compound, system, theory, remark, mean optical dielectric constant
"polar orthorhombic (Pca21) Hf0.5Zr0.5O2 with Y on 3.12% of the cation sites, Sc on 3.12% of the cation sites and compensating vacancies on 1.56% of the O sites", "stress-free, one quasi-random Hf15Zr15YScO63 cell", r²SCAN+rVV10, not checked against measurements, 4.83
"La-Ta co-doped m-Hf0.5Zr0.5O2 (P21/c), 3.12 cat% La and 3.12 cat% Ta", "zero stress, one Hf15Zr15LaTaO64 special quasirandom structure (SQS)", DFT (r2SCAN), not checked against measurements, 4.73
"polar orthorhombic (Pca21) HfO2 with Y on 12.5% of the cation sites and compensating vacancies on 3.12% of the O sites, with the dopants clustered on neighbouring sites", "stress-free, Hf28Y4O62 cell", hybrid DFT (HSE06), not checked against measurements, 4.29
"tetragonal HfO2:Si (P42/nmc, Si at 6.25% of cations)", "in-plane lattice fixed to the polar phase's (001) plane at +3% biaxial strain, most stable orientation of this phase, one Hf30Si2O64 special quasirandom structure", r²SCAN+rVV10, "not checked against measurements; the tetragonal cell is distorted, and is tetragonal only on average", 4.51
tetragonal (P42/nmc) HfO2:Ca with Ca at a cation-site fraction of 3.12% and compensating V_O at an O-site fraction of 1.56%, "in-plane lattice fixed to the polar phase's (001) plane at -2% biaxial strain, most stable orientation of this phase, one Hf31CaO63 special quasirandom structure", DFT-PBEsol, not checked against measurements, 5.14
"tetragonal P42/nmc Hf0.5Zr0.5O2 with In and Nb substituting 12.5% and 12.5% of the cations, respectively", "zero stress, one Hf12Zr12In4Nb4O64 special quasirandom structure (SQS)", DFT-PBEsol, "not checked against measurements; the tetragonal cell is distorted, and is tetragonal only on average; the cell is held, and may deform if free", 5.47
monoclinic ZrO2 (P21/c) alloyed with Sn at 18.8% of the metal sites, "zero stress, one Zr26Sn6O64 special quasirandom structure (SQS)", DFT-PBEsol, not checked against measurements, 5.24
"(La,Ti):Hf0.5Zr0.5O2, tetragonal P42/nmc, 6.25% La plus 3.12% Ti cation-site substitution with compensating vacancies on 1.56% of O sites", "zero stress, one Zr15Hf14La2TiO63 special quasirandom structure (SQS)", DFT (LDA), "not checked against measurements; the tetragonal cell is distorted, and is tetragonal only on average", 5.38
tetragonal (P42/nmc) Hf0.5Zr0.5O2 with Ge on 18.8% of the cation sites, "stress-free, one quasi-random Hf13Zr13Ge6O64 cell", DFT-PBEsol, "not checked against measurements; the tetragonal cell is distorted, and is tetragonal only on average", 5.18
tetragonal (P42/nmc) HfO2:Al with Al at a cation-site fraction of 6.25% and compensating V_O at an O-site fraction of 1.56%, "in-plane lattice fixed to the polar phase's (001) plane at +3% biaxial strain, most stable orientation of this phase, one Hf30Al2O63 special quasirandom structure", DFT (LDA), "not checked against measurements; the tetragonal cell is distorted, and is tetragonal only on average", 4.91
"cerium-doped HfO2 in the monoclinic P21/c structure (12.5% of cation sites, layer-by-layer filling of adjoining cation planes perpendicular to the ferroelectric phase's a axis)", "supercell of Hf28Ce4O64, σij = 0 for all components", DFT (r2SCAN), not checked against measurements, 4.82
"tetragonal P42/nmc ZrO2 with Lu and Ta substituting 3.12% and 3.12% of the cations, respectively", "zero stress, one Zr30LuTaO64 special quasirandom structure (SQS)", DFT (r2SCAN), not checked against measurements, 5.06
"tetragonal Hf0.5Zr0.5O2:Ti (P42/nmc, Ti at 6.25% of cations)", "in-plane lattice fixed to the polar phase's (001) plane at -3% biaxial strain, most stable orientation of this phase, one Hf15Zr15Ti2O64 special quasirandom structure", r²SCAN+rVV10, "not checked against measurements; the tetragonal cell is distorted, and is tetragonal only on average", 4.97
polar o-HfO2 with 6.25% of the cations replaced by Lu and 1.56% of the O sites left vacant as compensation, "zero stress, one Hf30Lu2O63 special quasirandom structure (SQS)", DFT (r2SCAN), not checked against measurements, 4.65
polar orthorhombic (Pca21) ZrO2 with Al on 6.25% of the cation sites and W on 3.12% of the cation sites, "stress-free, one quasi-random Zr29Al2WO64 cell", r²SCAN+rVV10, not checked against measurements, 4.99
tetragonal (P42/nmc) ZrO2:Mg with Mg at a cation-site fraction of 3.12% and compensating V_O at an O-site fraction of 1.56%, "in-plane lattice fixed to the polar phase's (001) plane at -2% biaxial strain, most stable orientation of this phase, one Zr31MgO63 special quasirandom structure", r²SCAN+rVV10, not checked against measurements, 5.05
"(Y,Ti):HfO2, tetragonal P42/nmc, 12.5% Y plus 6.25% Ti cation-site substitution with compensating vacancies on 3.12% of O sites", "zero stress, one Hf26Y4Ti2O62 special quasirandom structure (SQS)", r²SCAN+rVV10, "not checked against measurements; the tetragonal cell is distorted, and is tetragonal only on average", 4.73
tetragonal (P42/nmc) HfO2:Sc with Sc at a cation-site fraction of 12.5% and compensating V_O at an O-site fraction of 3.12%, "in-plane lattice fixed to the polar phase's (111) plane at 0% biaxial strain, most stable orientation of this phase, one Hf28Sc4O62 special quasirandom structure", DFT-PBEsol, "not checked against measurements; the tetragonal cell is distorted, and is tetragonal only on average", 5.07
tetragonal (P42/nmc) ZrO2:Y with Y at a cation-site fraction of 6.25% and compensating V_O at an O-site fraction of 1.56%, "in-plane lattice fixed to the polar phase's (001) plane at -2% biaxial strain, most stable orientation of this phase, one Zr30Y2O63 special quasirandom structure", DFT (LDA), not checked against measurements, 5.51
"Nb/N co-substituted tetragonal ZrO2 of space group P42/nmc, with Nb on 12.5% of cation sites and N on 6.25% of anion sites", "zero stress, one Zr28Nb4O60N4 special quasirandom structure (SQS)", DFT (r2SCAN), "not checked against measurements; the tetragonal cell is distorted, and is tetragonal only on average", 5.42
"ZrO2:(Sc,F) in the polar Pca2₁ phase, 12.5% cation-site Sc and 6.25% anion-site F", "zero stress, one Zr28Sc4O60F4 special quasirandom structure (SQS)", hybrid DFT (HSE06), not checked against measurements, 4.50
tetragonal (P42/nmc) ZrO2:Lu with Lu at a cation-site fraction of 6.25% and compensating V_O at an O-site fraction of 1.56%, "in-plane lattice fixed to the polar phase's (111) plane at -2% biaxial strain, most stable orientation of this phase, one Zr30Lu2O63 special quasirandom structure", DFT (r2SCAN), "not checked against measurements; the tetragonal cell is distorted, and is tetragonal only on average", 4.98
"monoclinic (P21/c) HfO2 with Gd on 12.5% of the cation sites, Ce on 6.25% of the cation sites and compensating vacancies on 3.12% of the O sites", "stress-free, one quasi-random Hf26Gd4Ce2O62 cell", hybrid DFT (HSE06), not checked against measurements, 4.23
"Y-Ta co-doped m-ZrO2 (P21/c), 3.12 cat% Y and 3.12 cat% Ta", "zero stress, one Zr30YTaO64 special quasirandom structure (SQS)", DFT (r2SCAN), not checked against measurements, 4.85
tetragonal (P42/nmc) Hf0.25Zr0.75O2 with Ce on 6.25% of the cation sites, "stress-free, one quasi-random Zr23Hf7Ce2O64 cell", hybrid DFT (HSE06), not checked against measurements, 4.74
"polar orthorhombic ZrO2 (No. 29) with La on 6.25% of cation sites, filling adjacent cation planes perpendicular to the b axis one after another, and compensating vacancies on 1.56% of O sites", "supercell of Zr30La2O63, σij = 0 for all components", r²SCAN+rVV10, not checked against measurements, 5.01
"Pca2_1 Hf0.5Zr0.5O2:(Y,Ce) with 6.25% Y and 3.12% Ce on the cation sublattice and 1.56% charge-compensating V_O on the O sublattice", "zero stress, one Zr15Hf14Y2CeO63 special quasirandom structure (SQS)", r²SCAN+rVV10, not checked against measurements, 4.90
tetragonal (P42/nmc) HfO2:Gd with Gd at a cation-site fraction of 12.5% and compensating V_O at an O-site fraction of 3.12%, "zero stress, one Hf28Gd4O62 special quasirandom structure (SQS)", r²SCAN+rVV10, "not checked against measurements; the tetragonal cell is distorted, and is tetragonal only on average; the cell is held, and may deform if free", 4.66
polar o-HfO2 with 18.8% of the cations replaced by Nd and 4.69% of the O sites left vacant as compensation, "zero stress, one Hf26Nd6O61 special quasirandom structure (SQS)", hybrid DFT (HSE06), not checked against measurements; the polar phase is strongly distorted, 4.29
tetragonal (P42/nmc) ZrO2 with Y on 12.5% of the cation sites and compensating vacancies on 3.12% of the O sites, "stress-free, one quasi-random Zr28Y4O62 cell", DFT-PBEsol, -, 5.40
"tetragonal ZrO2:Ge (P42/nmc, Ge at 6.25% of cations)", "in-plane lattice fixed to the polar phase's (001) plane at +1% biaxial strain, most stable orientation of this phase, one Zr30Ge2O64 special quasirandom structure", r²SCAN+rVV10, "not checked against measurements; the tetragonal cell is distorted, and is tetragonal only on average", 4.95
"tetragonal (P42/nmc) ZrO2 with Y on 6.25% of the cation sites, Si on 3.12% of the cation sites and compensating vacancies on 1.56% of the O sites", "stress-free, one quasi-random Zr29Y2SiO63 cell", hybrid DFT (HSE06), "not checked against measurements; the tetragonal cell is distorted, and is tetragonal only on average", 4.58